DFT results

| crystal | case | method | remark | 0 K thermochemical limit for the reaction [eV] |
|---|---|---|---|---|
| gas-phase electron-impact dissociative ionization e + GeH3(SiH3) → GeH2(SiH3)⁺ + H + 2e | - | PBE0-D3(BJ)//ωB97X-D3(BJ) | not checked against measurements | 10.86 |
| the gas-phase dissociative ionization e⁻ + Si(SiMe3)F2 → SiF2⁺ + SiMe3 + 2 e⁻ | - | B2GP-PLYP-D3(BJ)//ωB97X-D3(BJ) | not checked against measurements | 12.07 |
| the gas-phase dissociative ionization e⁻ + As(OEt) → As + OEt⁺ (rearranged) + 2 e⁻ | - | PBE0-D3(BJ)//ωB97X-D3(BJ) | not checked against measurements | 9.02 |
| the gas-phase ion-pair formation e⁻ + Ni(vtms)(CO)2 → Ni(CO)2⁻ + SiMe3(vinyl)⁺ + e⁻ | vtms: vinyltrimethylsilane | B2GP-PLYP-D3(BJ)//ωB97X-D3(BJ) | not checked against measurements; the double hybrid and the other functionals disagree; spin-contaminated | 12.20 |
| gas-phase dissociative electron attachment e⁻ + Ni(MeCp)F → NiF⁻ + MeCp | - | r²SCAN-D4//ωB97X-D3(BJ) | not checked against measurements; a ground state's spin is unsure | 2.20 |
| the gas-phase dissociative electron attachment e⁻ + RuOF4 → RuOF3⁻ + F | - | r²SCAN-D4//ωB97X-D3(BJ) | not checked against measurements; a ground state's spin is unsure | 0.30 |
| EI fragmentation WF5(NCO) + e⁻ → [NCO]⁺ + WF5 + 2e⁻ (gas phase) | - | B2GP-PLYP-D3(BJ)//ωB97X-D3(BJ) | not checked against measurements | 15.66 |
| appearance of H⁺ from gaseous SiH2Br under electron impact (co-products: SiHBr + 2 e⁻) | - | PBE0-D3(BJ)//ωB97X-D3(BJ) | not checked against measurements | 16.21 |
| reaction GeF4(g) + e⁻ → GeF3⁻(g) + F(g) | - | B2GP-PLYP-D3(BJ)//ωB97X-D3(BJ) | not checked against measurements | 1.54 |
| the gas-phase dissociative ionization e⁻ + (CF3)2CHOH → CF3CH(O)CF3 + H⁺ + 2 e⁻ | parent molecule: hexafluoroisopropanol | B2GP-PLYP-D3(BJ)//ωB97X-D3(BJ) | this method's mean absolute error is over its lab check's limit | 18.17 |
| EI fragmentation CH2SH + e⁻ → [SH]⁺ + CH2 + 2e⁻ (gas phase) | parent molecule: sulfanylmethyl radical | B2GP-PLYP-D3(BJ)//ωB97X-D3(BJ) | not checked against measurements | 14.04 |
| gas-phase ion-pair formation e⁻ + SnMeF3 → SnF3⁻ + CH3⁺ + e⁻ | - | B2GP-PLYP-D3(BJ)//ωB97X-D3(BJ) | not checked against measurements | 8.61 |
| the gas-phase dissociative ionization e⁻ + InH3(CO) → InH2(CO)⁺ + H + 2 e⁻ | - | CCSD(T)//ωB97X-D3(BJ) | not checked against measurements | 9.40 |
| gas-phase ion-pair formation e⁻ + CoEt(CO)3 → CoEt(CO)2⁻ (rearranged) + CO⁺ + e⁻ | - | r²SCAN-D4//ωB97X-D3(BJ) | not checked against measurements; the double hybrid and the other functionals disagree | 14.29 |
| gas-phase dissociative ionization e⁻ + Mo(NtBu)(NMe2) → Mo(NMe2) + NtBu⁺ (rearranged) + 2 e⁻ | - | r²SCAN-D4//ωB97X-D3(BJ) | not checked against measurements | 10.52 |
| gas-phase dissociative electron attachment e⁻ + Ir(C5Me5)(CO)2 → Ir(CO)2 + C5Me5⁻ | - | PBE0-D3(BJ)//ωB97X-D3(BJ) | not checked against measurements | 2.95 |
| appearance of F⁺ from gaseous BFI under electron impact (co-products: BI + 2 e⁻) | - | r²SCAN-D4//ωB97X-D3(BJ) | not checked against measurements | 23.51 |
| reaction ReO3(g) + e⁻ → ReO2⁻(g) + O(g) | - | B2GP-PLYP-D3(BJ)//ωB97X-D3(BJ) | not checked against measurements | 4.29 |
| the gas-phase dissociative electron attachment e⁻ + FeF2(CO)2 → FeF(CO)2 + F⁻ | - | PBE0-D3(BJ)//ωB97X-D3(BJ) | not checked against measurements; a ground state's spin is unsure | 1.12 |
| the gas-phase dissociative electron attachment e⁻ + InMeF → InF + CH3⁻ | - | ωB97M-V//ωB97X-D3(BJ) | not checked against measurements | 0.46 |
| gas-phase DEA channel SnH3(NCO) + e⁻ → SnH3⁻ + NCO | - | PBE0-D3(BJ)//ωB97X-D3(BJ) | not checked against measurements | 2.00 |
| gas-phase dissociative electron attachment e⁻ + GaEtCl → GaEt + Cl⁻ | - | ωB97M-V//ωB97X-D3(BJ) | not checked against measurements | -0.60 |
| gas-phase dissociative ionization e⁻ + AlPhCl2 → AlCl2 + Ph⁺ + 2 e⁻ | - | B2GP-PLYP-D3(BJ)//ωB97X-D3(BJ) | not checked against measurements | 12.24 |
| gas-phase dissociative ionization e⁻ + GeEtCl2 → GeEtCl⁺ + Cl + 2 e⁻ | - | B2GP-PLYP-D3(BJ)//ωB97X-D3(BJ) | not checked against measurements | 11.10 |